{"formula": "MoK3O3F3", "sg": "R3", "xc": "r²SCAN", "calculated density [g cm⁻³]": 3.103, "mean nearest-neighbour distance [Å]": 2.124, "cell parameter a [Å]": 6.230, "cell length c [Å]": 15.20, "average K-site bond length (6 nearest neighbors) [Å]": 2.703}
{"formula": "AlInGaBSbAs3", "sg": "Pm", "xc": "r²SCAN", "calculated density [g cm⁻³]": 5.134, "mean nearest-neighbour distance [Å]": 2.331, "cell parameter a [Å]": 5.801, "b-axis length [Å]": 3.989, "cell length c [Å]": 7.953, "cell angle beta (conventional cell) [degrees]": 90.21}
{"formula": "AlMnRh2", "sg": "P4/mmm", "xc": "r²SCAN", "calculated density [g cm⁻³]": 8.812, "mean nearest-neighbour distance [Å]": 2.602, "cell parameter a [Å]": 4.246, "cell length c [Å]": 3.008, "average Mn-site bond length (8 nearest neighbors) [Å]": 2.602}
{"formula": "Y4PAsBiSb", "sg": "P2/m", "xc": "r²SCAN", "calculated density [g cm⁻³]": 6.081, "mean nearest-neighbour distance [Å]": 2.946, "cell parameter a [Å]": 7.313, "b-axis length [Å]": 4.219, "cell length c [Å]": 7.423, "cell angle beta (conventional cell) [degrees]": 109.1}
{"formula": "PbCa3F8", "sg": "Pm-3m", "xc": "HSE", "calculated density [g cm⁻³]": 4.538, "mean nearest-neighbour distance [Å]": 2.407, "cell parameter a [Å]": 5.598, "average distance from Ca to its 8 nearest neighbors [Å]": 2.397, "average distance from Pb to its 8 nearest neighbors [Å]": 2.508}
{"formula": "Zn2Ge", "sg": "Fm-3m", "xc": "r²SCAN", "calculated density [g cm⁻³]": 6.379, "mean nearest-neighbour distance [Å]": 2.581, "cell parameter a [Å]": 5.961, "average Zn-site bond length (4 nearest neighbors) [Å]": 2.581}
{"formula": "PtZnSrO4", "sg": "P2/m", "xc": "r²SCAN", "calculated density [g cm⁻³]": 7.085, "mean nearest-neighbour distance [Å]": 2.115, "cell parameter a [Å]": 5.327, "b-axis length [Å]": 3.203, "cell length c [Å]": 5.966, "cell angle beta (conventional cell) [degrees]": 108.4}
{"formula": "Sn4S2SeTe", "sg": "C2/m", "xc": "r²SCAN", "calculated density [g cm⁻³]": 5.724, "mean nearest-neighbour distance [Å]": 2.919, "cell parameter a [Å]": 14.10, "b-axis length [Å]": 4.247, "cell length c [Å]": 7.320, "cell angle beta (conventional cell) [degrees]": 99.49}
{"formula": "ZnGeO3 (zinc metagermanate)", "sg": "R-3c", "xc": "r²SCAN", "calculated density [g cm⁻³]": 5.571, "mean nearest-neighbour distance [Å]": 1.794, "cell parameter a [Å]": 5.164, "cell length c [Å]": 14.41, "average Ge-site bond length (3 nearest neighbors) [Å]": 1.718}
{"formula": "Ra2SO", "sg": "Imm2", "xc": "r²SCAN", "calculated density [g cm⁻³]": 6.902, "mean nearest-neighbour distance [Å]": 2.884, "cell parameter a [Å]": 4.121, "b-axis length [Å]": 15.48, "cell length c [Å]": 7.542, "average distance from O to its 6 nearest neighbors [Å]": 2.898}
{"formula": "Hg2MgS3", "sg": "Cc", "xc": "r²SCAN", "calculated density [g cm⁻³]": 5.818, "mean nearest-neighbour distance [Å]": 2.488, "cell parameter a [Å]": 7.139, "b-axis length [Å]": 12.37, "cell length c [Å]": 7.162, "cell angle beta (conventional cell) [degrees]": 109.6}
{"formula": "RhW2C", "sg": "P63/mmc", "xc": "r²SCAN", "calculated density [g cm⁻³]": 15.42, "mean nearest-neighbour distance [Å]": 2.261, "cell parameter a [Å]": 3.019, "cell length c [Å]": 13.17, "average W-site bond length (3 nearest neighbors) [Å]": 2.099}